Simulation summary

hexagonal boron nitride, substitutional oxygen on the nitrogen site, experimental lattice parameters, q = 0, S = 1/2, approximately Cs symmetry by HSE06 -> sum of B atomic spin populations 0.81 electrons, sum of N atomic spin populations 0.13 electrons, sum of O atomic spin populations 0.06 electrons
a-GaZnO (Ga:Zn = 2:1), Zn atom (bonded to 4 O and 1 H; to 4 O without the defect; 1.92 Å from the defect) at interstitial H (charge -1; as H on metal; nearest metals Zn at 1.7 Å, Zn at 1.8 Å, Zn at 1.9 Å, Ga at 3.1 Å and Ga at 3.5 Å) by r²SCAN (remark: such values missed their lab check; a learned potential made the glass; usually not the lowest form at this charge; includes a lasting rearrangement of the glass) -> ⁶⁷Zn C_Q -18.6 MHz, electric field gradient asymmetry parameter 0.59
unsupported 12-cation-layer HfO2 (-101) slab cleaved from the monoclinic P21/c phase, bare surfaces by r2SCAN+rVV10 (remark: not checked against measurements) -> interlayer separation Δz between cation planes 1 and 2 (plane 1 at the surface, two-face average) 1.792 Å, interlayer separation Δz between cation planes 2 and 3 (plane 1 at the surface, two-face average) 1.954 Å, interlayer separation Δz between cation planes 3 and 4 (plane 1 at the surface, two-face average) 1.987 Å, interlayer separation Δz between cation planes 4 and 5 (plane 1 at the surface, two-face average) 1.958 Å, interlayer separation Δz between cation planes 5 and 6 (plane 1 at the surface, two-face average) 1.967 Å, interlayer separation Δz between cation planes 6 and 7 (plane 1 at the surface, two-face average) 1.971 Å
methylated amorphous SiO2 (a model of SiOCH), with 2.8 Si-CH3 and 1.4 OH per nm², reaction C-H* + RuO4 → C-(RuO4·H)* at a full inhibitor layer of butanoic acid (bound by nPrCOOH + OH* → C4H7O2* + H2O; 0.7 per nm²), 1.45 nm² cell by optB88-vdW//r2SCAN+rVV10 (remark: not checked against measurements; one patch of a glass that a learned potential made; the slab may have a lower form) -> TS energy relative to separated reactants 0.76 eV, E_TS − E_IS, with the adsorbed state as initial state (IS) 1.21 eV, ΔE_TS, inhibited minus uninhibited surface, each at its best site 0.07 eV, reaction energy from the separated reactants to the adsorbed products -0.76 eV
gas-phase dissociative ionization e⁻ + GeH3(vinyl) → GeH3⁺ + C2H3 + 2 e⁻ by ωB97M-V//ωB97X-D3(BJ) (remark: not checked against measurements) -> thermochemical threshold E_th(0 K) 11.52 eV
gallium-doped 4H-SiC (P6_3mc) with [Ga_Si] = 7.6×10²⁰ cm⁻³ (1.56% of that sublattice), periodically repeated neutral dopants, h site coordinated by 4 C, r2SCAN lattice constants of the pristine host, site symmetry 3m, no SOC by LAK on r2SCAN geometries (remark: the same calculation in HSE06 missed its lab check; another form is close in energy, and other methods may prefer it) -> hole optical effective mass 1.18 m0, bare plasma energy 0.938 eV
CH2C(O)CHCHC(CC)CC* → CH2C(O)CHCC(CC)CC* + H* on Ru(10-11) by harmonic transition-state theory on optB88-vdW//rev-vdW-DF2 (remark: the same calculation in rev-vdW-DF2 missed its lab check on barriers) -> log10 of the forward rate coefficient in s⁻¹ at 200 °C 4.9, log10 of the forward rate coefficient in s⁻¹ at 300 °C 6.4, log10 of the forward rate coefficient in s⁻¹ at 400 °C 7.5, log10 k_b (s⁻¹ per site, unit coverages) at 300 °C 6.4
the reaction CCCC* → CCC* + C* on Si-terminated PtSi(011) (axes b < a < c) by harmonic transition-state theory on rev-vdW-DF2 (remark: this method missed its lab check on barriers; the surface itself rearranges) -> log10 of the forward rate coefficient in s⁻¹ at 200 °C -17.8, log10 of the forward rate coefficient in s⁻¹ at 300 °C -12.5, log10 of the forward rate coefficient in s⁻¹ at 400 °C -8.8, log10 k_b (s⁻¹ per site, unit coverages) at 300 °C 6.4
bare m-ZrO2(-111) with adsorbed NF3, intact molecule, surface coverage 0.75 nm^-2 by r2SCAN+rVV10 (remark: not checked against measurements; at best metastable, as a reacted form is lower in r2SCAN+rVV10) -> adsorbate binding energy E_b (more negative = stronger binding) -0.48 eV
Al-for-Zn substitution at the (10-10) 180° domain wall of wurtzite-structure ZnO, IDB*-type inversion domain wall (zigzag), defect in the +1 charge state, areal defect density 1/101 Å⁻² by PBEsol on r2SCAN+rVV10 geometries (remark: not checked against measurements; uncorrected for its images' field, which can attract the wall) -> binding energy of the defect to the domain wall, positive for attraction 0.114 eV, magnitude of the defect energy difference between the two domains 0.001 eV
S substituting for Ru at the metastable form of the coincidence interface of RuAl(110) with O-terminated α-quartz SiO2(0001), solute replacing Ru, d = 0.5 Å from the interface plane, solute density 1/1.26 nm⁻², coincidence cell 10:6, twist 0°, ε(SiO2) = 1.1%, -1% by r²SCAN (remark: not checked against measurements; an idealized interface, with no sites tried inside the SiO2; the partner has distorted; the clean interface may be only metastable; a lower, rearranged form isn't counted; the host has moments that may be an artifact; the interface was relaxed in a higher electronic state) -> segregation energy relative to a substitutional site in bulk RuAl (negative = favorable segregation) -3.03 eV
Ga-substituted wurtzite Al0.75Sc0.25N (16.7% cation-site substitution), (0001) film, +3% biaxial strain, Al28Sc12Ga8N48 SQS cell, homogeneous polarization switching via the h-BN-like structure by HSE06 on r2SCAN+rVV10 geometries (remark: not checked against measurements) -> polarization switching barrier 155.2 meV per formula unit
LaAlGe in I41md, r2SCAN structure by HSE06 + Boltzmann transport with a constant mean free path (remark: the same calculation in r2SCAN missed its lab check; its Fermi surface is small, so slight doping could change this greatly; this method found a gap on its coarse mesh, which may be false) -> ordinary R_H at 295 K (H ∥ a, low-field limit, negative if electron-like) -87.1 ×10⁻¹⁰ m³/C, weak-field ordinary Hall constant at 295 K for a c-axis field (positive if hole-like) 109 ×10⁻¹⁰ m³/C, ordinary R_H at 295 K (low-field limit, directional average, negative if electron-like) -21.9 ×10⁻¹⁰ m³/C
O vacancy near the interface of a HfO2 and SiO2 bilayer on Si(001), HfO2 outermost, 0.7 Å into the amorphous SiO2 from interface 1, the upper (001) face of Si against SiO2, total charge 0, reaction: Si-Si + HF → Si-F + H-Si by RPBE (remark: one path at one site in one model; an end point may not be fully relaxed; not checked against measurements) -> reverse reaction barrier 2.49 eV
amorphous InGaZnO4 with an unpassivated surface, etch step HF(g) → F (on 1 Ga) + H (on 1 O) (HF splitting its H-F bond, starting over Ga and O), in-plane supercell area: 1.16 nm2 by RPBE//r2SCAN+rVV10 (remark: not checked against measurements; one patch of a glass that a learned potential made) -> ΔE_ads before reaction (negative if bound) -0.14 eV, reaction energy referenced to the separated reactants -1.13 eV
the aqueous cleavage of the Si-O bond of SiH-O at a corner of the cage Si4O6, whose other corners bear H (a cluster model of hydrogen silsesquioxane) by water, 3 further explicit waters, in pure water, associative path by LC-ωPBE-D3(BJ)/SMD//B3LYP-D4 (remark: this method missed its lab check; the change with temperature is unreliable) -> log10 of the reaction rate per bond in 1/s from the Eyring equation for pure water at 80 °C 4.3, log10 of the reaction rate per bond in 1/s from the Eyring equation for pure water at 160 °C 4.3